Task: estimate the HSE result for NiCo4Ge2 [R-3m] (remark: doubtful: the cells may be in different spin or electronic states, so their differences needn't come from the stated change).
Answer: net magnetic moment μ 0.85 Bohr magnetons per atom

Q: What does r²SCAN+SOC give for SnZnY [P63/mmc]?
A: The electronic DOS in a window of about ±0.4 eV centered on the Fermi energy is 0.174 states/eV per atom.

Task: estimate the SevenNet-l3i5 (machine-learned potential) result for In2AuNi5 [I4/mmm].
Answer: formation energy from the elements -0.05 eV atom⁻¹

Task: estimate the AM05 result for PtCo4Ni3 [Pmm2].
Answer: computed bandgap energy 0.00 eV

Task: estimate the MACE-MPA-0 (machine-learned potential) result for Sr4Sn3Si [Pmm2] (+3% uniaxial strain along [001]).
Answer: strain energy Es 5.562 meV per atom and applied uniaxial stress (σ > 0 for tension) 1.736 GPa

Q: What does r²SCAN give for Na3Rb2Br5 [C2/m] (+0.5% [001] uniaxial strain)?
A: The distance from Na to its farthest first-shell neighbor is 3.063 Å and the mean ε_trans is -0.152 %.

Q: What does r²SCAN give for sodium gallate (NaGaO2) [P63/mmc]?
A: The ρ is 4.214 g/cm³, the average nearest-neighbor distance is 2.038 Å, the lattice constant a is 3.019 Å, the c-axis lattice parameter is 12.45 Å and the average distance from the Na site to its 2 nearest neighbors is 2.092 Å.
Experiment gives NaGaO2 (β-NaFeO2 type, Pna21) a density of 3.91 g/cm³.

Q: What does GFN1-xTB (tight binding) give for SiGe [P3m1]?
A: The bulk modulus K is 76 GPa.

Task: estimate the MACE-MPA-0 (machine-learned potential) result for InCo2AsP [Fmm2] (remark: doubtful: it relaxed to a cell whose proportions differ from the given one's by over 8%).
Answer: bulk modulus K 83 GPa

Q: What does GGA-PBEsol give for Cu2LiF4 [Fd-3m] (cell parameters taken from LiAg2F4)?
A: The computed bandgap energy is 0.00 eV.

Q: What does PET-OMAD-S (machine-learned potential) give for NaAg3C4N4S4 [P1]?
A: The Voigt–Reuss–Hill shear modulus is 7.23 GPa, the E_VRH is 19.50 GPa, the Poisson's ratio from the Hill-averaged bulk and shear moduli is 0.348, the longitudinal sound velocity vl (polycrystalline) is 3.074 km/s, the transverse wave speed cT in a polycrystalline solid is 1.484 km/s and the θD from the mean sound velocity is 188.5 K.

Q: What does OFR2 give for Ti5Mn4Co [P4/mmm]?
A: The computed bandgap energy is 0.00 eV.

Task: estimate the PET-MAD-S 1.6 (machine-learned potential) result for Ga6Zr [Fm-3m].
Answer: mean atomic volume 18.5 Å3/atom

Task: estimate the r²SCAN result for Hg2Zn3S4Te [Imm2].
Answer: distance from Te to its farthest first-shell neighbor 2.785 Å

Q: What does GGA-PBEsol give for Ni6CoSb [P4/mmm] (-0.5% biaxial strain parallel to (110))?
A: The electronic DOS in a window of about ±0.2 eV centered on the Fermi energy is 1.280 states/eV per atom, the spin polarization around the Fermi energy is -70.92 %, the largest on-site spin moment is 1.820 μB, the strain energy Es is 0.665 meV per atom and the mean biaxial stress (tension positive) is -1.722 GPa.

Task: estimate the HSE06+D3 result for selenium(IV) oxide (SeO2) [P212121].
Answer: computed smallest direct gap 4.865 eV and harmonic mean of the directional hole effective masses 4.752 m0